First-principles data

| formula | space group | theory | result |
|---|---|---|---|
| cubic cesium hexafluorohafnate | Fm-3m, #225 | hybrid DFT (HSE06) | calculated least direct gap 9.48 eV |
| rhombohedral Ca₂OsSiI | R3m, #160 | DFT (r2SCAN) | density 5.48 g/cm³; energy above competing phases 37 meV/atom; cohesive energy 4.50 eV/atom; states at Fermi level 0.68 per eV per atom |
| trigonal CuCd₄PS₃ | P3m1, #156 | hybrid DFT (HSE06) | calculated band gap 0.15 eV |
| hexagonal Ba₃MnN₃ | P6₃/m, #176 | r²SCAN+rVV10, from the Fermi surface | mean plasma frequency 1.59 eV |